B2 FeRh (Pm-3m) (-1.5% biaxial strain in the (001) plane) was studied in PET-OMat-S (machine-learned potential), where its frequency of the lowest Γ-point optical mode (negative values denote imaginary frequencies) equals 190.9 cm^-1.